* 3C-silicon carbide (F-43m), neutral lithium interstitial defect, supercell size: 32 atoms: PBEsol (remark: doubtful: the moment doesn't fit the electron count, so bands are partly filled on this k-mesh) net spin magnetization integrated over the cell 0.779 Bohr magnetons, max. atomic spin moment m_s 0.006 Bohr magnetons
* B1 aluminum nitride, (110) slab, d_slab = 5.7 Å: PBEsol ionization potential 4.65 eV [experimental value: AlN (P63mc): ionisation energy = 9.5 eV (air-exposed epitaxial film, unchanged after sputter and anneal, synchrotron ARUPS)]
* TaSnSe4 (P2/m): LDA (VWN) N(E) within ~0.2 eV of E_F 0.438 states/eV per atom
* Hf3MoW2C3N3 (P31m): PBEsol V/N 11.0 Å³ per atom
* W4S3O5, neutral sulfur vacancy (site 1 of 2) in a sheet, supercell size: 36 atoms: PBE (remark: doubtful) electron affinity 4.35 eV
* Ge2N2O (Cmc21): PBEsol bulk modulus B 78 GPa
* AuCuSn2 (P-6m2): MACE-MPA-0 (machine-learned potential) bulk modulus B 70 GPa
* B1 lithium hydride: PBEsol bulk modulus B 38 GPa [experimental value: bulk modulus = 31.3 GPa (single crystal, 298 K, natural Li isotopes, adiabatic)]
* In3Ga3Sb2As4 (Cm), (010) slab, d_slab = 12.8 Å: PBEsol ionization potential 4.59 eV
* LiAgTa2O6 (R32): LDA bulk modulus B 179 GPa
* ordered Sc0.8In0.2N (C2/m), (100) slab, d_slab = 9.2 Å: PBEsol specific surface energy 3.32 J/m²
* ScCu2InO4 (C2/m), (010) slab, d_slab = 8.1 Å: LDA ionization potential 4.67 eV